First-principles data

Crystal & Symmetry & Case & Method & Result \\
\hline
ordered RbCl0.25Br0.75 & Pm-3m, No. 221 & - & vdW-DF2 & computed direct band gap 3.924 eV \\
ZnAlPSe & R3m, No. 160 & +2.4% biaxial strain in the (0001) plane & r²SCAN0 & computed direct band gap 3.783 eV \\
CsO2Cl & C2/c, No. 15 & - & DD-r²SCANH & computed direct band gap 7.652 eV \\
Sc2S2Te & Immm, No. 71 & +4.5% biaxial strain in the (100) plane, other dimensions held & M08-HX & computed direct band gap 4.689 eV \\
Ga2Se2Te & I41md & -2% uniaxial strain along [001] & HSE06 & computed direct band gap 2.748 eV \\
NaBiSn2O6 & R3, No. 146 & - & HSE03+SOC & computed direct band gap 3.882 eV; hole effective mass (harmonic mean over directions) 1.684 m_0; VRH shear modulus G 69.59 GPa; Hill Young's modulus EH 177.2 GPa; C11 242.1 GPa; C12 109.1 GPa \\
Ag3As11 & Cm, No. 8 & -1% biaxial strain in the (001) plane & HSE06 & computed direct band gap 1.144 eV; elastic strain energy 1.103 meV/atom \\
In2TaAsO8 & Cmmm & on the lattice of Ga2TaAsO8 & HSE06 & computed direct band gap 3.783 eV \\
CaC2-III & C2/m & - & HSE06 & computed direct band gap 4.136 eV \\
CuHg2AlSe4 & I-4, No. 82 & - & mBEEF & computed direct band gap 0.213 eV \\
AlBP2 & P3m1, No. 156 & +2% uniaxial strain along [11-20], other dimensions held & SCAN0 & computed direct band gap 2.835 eV \\
Cs2TeS2 & Cmc21, No. 36 & - & HSE06 & computed direct band gap 2.138 eV \\